Simulation summary

iron vanadium sulfide (FeV3S6) [No. 182] / r2SCAN / E_f -1.01 eV atom⁻¹
NbSiSe4Br4 [No. 2] / r2SCAN+D4 / E_f -0.74 eV atom⁻¹
thorium cobalt ruthenium boride (ThCoRuB2) [No. 15] / r2SCAN / E_f -0.53 eV atom⁻¹
Ir-Sn compound IrSn4 [No. 152] / PBE / E_f -0.19 eV atom⁻¹